Calculated properties

PBE0-D3(BJ) on r2SCAN+rVV10 geometries predicts that the reaction Si-Si + NH3 → Si-NH2 + H-Si of one molecule with one Si-Si bond in silicon-rich hydrogenated amorphous silicon nitride (SiN:H) with 13% H (modelled as Si52N56H16) (at one 2.37 Å bond picked for a low product, with the attacked Si bonded to 3 N and 1 Si, and the leaving Si to 3 N and 1 Si at angles of 98°, 98° and 117° to the bond) (remark: the glass is a bond-switching model) has a calculated Γ-point band gap of the cell before the molecule is introduced of 3.99 eV, a calculated Γ-point band gap of the supercell in the pre-reaction complex of 3.89 eV, a calculated Eg (Γ point, TS) of 3.37 eV and a calculated zone-centre energy gap of the cell at the product geometry of 3.99 eV.
PBE0-D3(BJ) on r2SCAN+rVV10 geometries predicts that the reaction Nb-O + NH3 → Nb-NH2 + H-O of one molecule with one Nb-O bond in amorphous Nb2O5 (at one 1.84 Å bond picked for a low transition state, with the attacked Nb bonded to 5 O, and the leaving O to 2 Nb at an angle of 132° to the bond) (remark: a learned potential made the glass) has a calculated Γ-point band gap of the cell before the molecule is introduced of 4.87 eV, a calculated Γ-point band gap of the supercell in the pre-reaction complex of 4.93 eV, a calculated Eg (Γ point, TS) of 4.71 eV and a calculated zone-centre energy gap of the cell at the product geometry of 4.80 eV.
PBE0-D3(BJ) on r2SCAN+rVV10 geometries predicts that the reaction Si-CH3 + CH3OH → Si-OCH3 + CH4 of one molecule with one Si-CH3 bond in amorphous hydrogenated silicon carbide (a-SiC:H) containing 42 at.% hydrogen (Si₄₀C₄₄H₆₀ model) (attack at Si in 4-fold C coordination, breaking a typical 1.88 Å bond to C, which has 3 H and 1 Si nearest neighbors and bond angles of 106°, 108° and 120° with that bond) (remark: the glass is a bond-switching model) has a calculated Γ-point band gap of the cell before the molecule is introduced of 4.47 eV, a calculated Γ-point band gap of the supercell in the pre-reaction complex of 4.46 eV, a calculated Eg (Γ point, TS) of 4.44 eV and a calculated zone-centre energy gap of the cell at the product geometry of 4.46 eV.